{"formula": "amorphous ternary oxide containing indium and gallium in a mole ratio of 1 to 5", "case": "Ga atom (bonded to 4 O; 3.96 Å from the defect) at an O vacancy holding two H (charge 0; as two H on metals; the missing O was bonded to 3 Ga; nearest metals Ga at 2.0 Å, Ga at 2.1 Å, Ga at 2.5 Å, Ga at 3.4 Å and In at 3.5 Å)", "xc": "DFT-r2SCAN", "remark": "such values missed their lab check; a learned potential made the glass", "C_Q (e²qQ/h) of ⁷¹Ga [MHz]": -13.8, "EFG asymmetry parameter η": 0.73}
{"formula": "amorphous ternary oxide containing gallium and zinc in a mole ratio of 1 to 2", "case": "Ga atom (bonded to 4 O; 3.61 Å from the defect) at an O vacancy with one H 3.8 Å away (charge -1; as H on metal; the missing O was bonded to 2 Ga and 1 Zn; the metals nearest to the vacant site are Zn at 1.7 Å, Ga at 1.8 Å, Zn at 2.1 Å, Zn at 2.4 Å and Zn at 2.8 Å)", "xc": "DFT-r2SCAN", "remark": "such values missed their lab check; a learned potential made the glass; metals trap two of the electrons, and in HSE06 such forms are almost never as stable as charge +1", "C_Q (e²qQ/h) of ⁷¹Ga [MHz]": -11.4, "EFG asymmetry parameter η": 0.81}